adsorbed CH3 on Rh(111) bearing 1.3 preadsorbed 1,1,1,5,5,5-hexafluoroacetylacetonate (hfac) groups per nm², 1.57 nm² cell, hfac: hexafluoroacetylacetonate / rev-vdW-DF2 (remark: this method missed its lab check on clean surfaces; the clean surface's cell may differ in width) / change in adsorption energy from the clean surface (positive if weaker) -0.12 eV
MoO2F2(ads) on NH-precovered Mo(110) with a NH areal density of 10.7 × 10^14 cm⁻², surface cell area 1.12 nm² / RPBE//rev-vdW-DF2 (remark: the same calculation in rev-vdW-DF2 missed its lab check on clean surfaces; the layer rearranges into a higher form than its reference, and a lower one may exist; it may split as it lands) / change in adsorption energy from the clean surface (positive if weaker) 1.69 eV
SiH3SiH2 adsorbed on Si-terminated CoSi2(111) precovered with 3.4 (EtCp) per nm², surface cell area 1.49 nm² / optB88-vdW//rev-vdW-DF2 (remark: the same calculation in rev-vdW-DF2 missed its lab check on clean surfaces; a bond is so stretched that an adsorbate may be little more than its pieces; the layer has a lower arrangement that the search missed; the clean surface was searched harder than the layer; the clean surface's cell may differ in width) / change in adsorption energy from the clean surface (positive if weaker) 0.81 eV
HCOO adsorbed on Ru(10-15) precovered with 1.2 dmpd per nm², 1.69 nm² cell, dmpd: 2,4-dimethylpentadienyl / RPBE//rev-vdW-DF2 (remark: the same calculation in rev-vdW-DF2 missed its lab check on clean surfaces; the clean surface's cell may differ in width) / change in adsorption energy from the clean surface (positive if weaker) 0.08 eV
Ir(C2H4)2(acetylacetonate) adsorbed on the Ir(111) surface pre-covered by 6.2 CH3 species per nm², 1.61 nm² cell, acac: acetylacetonate / RPBE//rev-vdW-DF2 (remark: the same calculation in rev-vdW-DF2 missed its lab check on clean surfaces; it may split as it lands; it binds differently on the clean surface) / change in adsorption energy from the clean surface (positive if weaker) 0.02 eV
SiH2I adsorbed on a Ni/Si-terminated NiSi(111) slab already carrying 1.9 Me-amd per nm², 1.54 nm² cell, Me-amd: N,N'-dimethylacetamidinate / RPBE//rev-vdW-DF2 (remark: the same calculation in rev-vdW-DF2 missed its lab check on clean surfaces; the layer rearranges into a higher form than its reference, and a lower one may exist; the search may have missed a lower arrangement of the layer; the clean surface's cell may differ in width) / change in adsorption energy from the clean surface (positive if weaker) 0.27 eV
Co(CH3CH(CH2)NC(CH3)NCH(CH3)CH3) adsorbed on Co/Si-terminated CoSi(100) precovered with 15.4 Si per nm², surface cell area 1.56 nm² / optB88-vdW//rev-vdW-DF2 (remark: the same calculation in rev-vdW-DF2 missed its lab check on clean surfaces; the surface itself rearranges; the layer rearranges into a higher form than its reference, and a lower one may exist; the layer is metastable; it binds differently on the clean surface) / change in adsorption energy from the clean surface (positive if weaker) -1.04 eV
SiH4 adsorbed on Si-terminated tetragonal MoSi2(112) precovered with 1.8 C6H6 per nm², 1.65 nm² cell / r2SCAN+rVV10//rev-vdW-DF2 (remark: the same calculation in rev-vdW-DF2 missed its lab check on clean surfaces; the clean surface's cell may differ in width) / change in adsorption energy from the clean surface (positive if weaker) -0.06 eV